DFT results

Task: estimate the RPA@PBEsol result for CrVZrN3 (space group P3m1) (remark: doubtful: it includes the strain energy of another functional's geometry).
Answer: formation energy -1.02 eV per atom

Q: What does DFT-PBEsol give for Zn4MnSe4Te (space group I-4)?
A: The volume per atom is 23.7 Å³ per atom.

Q: What does DFT-PBEsol give for Ta2Cr3C2N3 (space group P3m1) (-2.25% biaxial strain parallel to (0001))?
A: The volume per atom is 8.9 Å³ per atom.

Q: What does AM05 give for Hf3VS8 (space group R-3m)?
A: The net magnetic moment μ is 0.08 Bohr magnetons per atom.

Task: estimate the rVV10 result for Cu2ZrS3 (space group P21/m).
Answer: formation energy -0.89 eV per atom

Q: What does EAM (force field) give for MgNi2 (space group Pnma) (remark: without LO-TO splitting)?
A: The top zone-centre optical mode is 377 cm-1.

Task: estimate the DFT-PBEsol result for post-perovskite Fe2O3 (space group Cmcm) (-2.4% biaxial strain in the (010) plane).
Answer: net magnetic moment μ 1.17 Bohr magnetons per atom
Experiment gives unstrained Fe2O3 (γ) a saturation moment per atom of 0.46 μB (0 K).

Task: estimate the DFT (LDA) result for Sn3GeO8 (space group Pmmm).
Answer: electron effective mass m* 0.16 mₑ